First-principles data

crystal; symmetry; system; method; remark; result
Ag₂SiSeTe₂; Cmc2₁; (010) slab, 7.4 Å film; r2SCAN; -; IP 5.40 eV
Hf₅Co₂Sb (hafnium cobalt antimonide); Fmmm; V_Sb[0] defect, 32-atom cell, from the pure elements; vdW-DF2; doubtful: it includes the strain energy of another functional's geometry; energy of formation 2.60 eV
Y₂Ni₂Te (yttrium nickel telluride); P6̄m2; (112̄0) slab, 8.0 Å film; HSE03; -; E_vac − E_F 3.56 eV
MgZn4Se4Te; Imm2; (010) surface, 6.1 Å film; PBEsol; -; electron affinity χ 3.73 eV
Hg₄ZnSe₂Te₃; Imm2; Seᵢ[0] defect, 30-atom cell; HSEsol; -; "calculated width of the largest electronic gap close to E_F 0.246 eV; calculated gap between the highest occupied and lowest unoccupied levels 0.246 eV"
OsSbS; P2₁/c; -; HSE06; doubtful: two programs disagree under PBEsol; ΔH_f -0.40 eV per atom
Nb4V2Mo3; P-3m1; (0001) surface, 16.3 Å film; PBEsol; -; calculated band-gap energy 0.00 eV
MgCdZn₂S₄ (magnesium cadmium zinc sulfide); I4̄2m; Cu_Zn defect, 1 in 8; PBEsol+D3; doubtful: it includes the strain energy of another functional's geometry; ΔE_sub 1.92 eV
Hf3ZrTi4As4; Amm2; -; PET-OMAD-S (machine-learned potential); -; ΔH_f -0.98 eV per atom
MgCu₂SiSTe₃; Cm; -; LDA; -; hole effective mass (harmonic mean over directions) 0.288 m0
Ti₄CuAl₅ intermetallic; P3m1; V_Al[0] defect (site 4 of 5), 40-atom cell; HSE06; -; density of states N(E) averaged over approximately E_F ± 0.4 eV 0.517 states/eV per atom
Ga4SnSb2Se; I-42m; Bi substituting for Sb, 1 in 10; PBEsol; -; ΔE_sub 0.40 eV
InGa₂AlS₆ (indium gallium aluminum sulfide); C2/c; -; HSE06; -; smallest interatomic separation 2.255 Å
Ga₂Se₂Te; I4₁md; As_Te defect, 1 in 6; LDA; -; "net spin magnetisation per cell 1 μ_B; largest atomic spin magnetic moment 0.823 μ_B"
Hf₂Ti₂SnS₁₀ (hafnium titanium tin sulfide); -; Te_S defect (next to 1 Sn and 2 Ti) in a sheet, 1 in 30; WC; -; IP 6.15 eV
TiNbCo4; C2/m; neutral N interstitial, 36-atom cell; HSE12s; -; density of states N(E) averaged over approximately E_F ± 0.4 eV 0.638 states/eV per atom